When TiCu4Au (F-43m) is calculated with DFT-r2SCAN, the decomposition energy (negative if stable) is 4 meV/atom and the DOS at the Fermi level is 0.78 per eV per atom.
We ran DFT-r2SCAN on Sr2Al2SnSi (Pmm2) and found that its E_form is -0.5 eV atom⁻¹.
We ran DFT-PBEsol on HfZrN2 (P63/mmc) and found that its 300 K nanowire resistivity for a square cross section 8 nm on a side is 30.9 μΩ-cm.
When Cs3AgP4O12 (P1) (gap: G0W0) is calculated with the Bethe-Salpeter equation (on r2SCAN's bands), the Bethe-Salpeter binding energy Eb of the first singlet exciton is 2.291 eV, the energy of the first non-dark singlet exciton relative to the lowest singlet is 0.000 meV and the exciton singlet–triplet splitting is 651.3 meV.